{"formula": "La4Hg3Ga", "sg": "#166", "xc": "r²SCAN", "ΔE_f [eV per atom]": -0.58}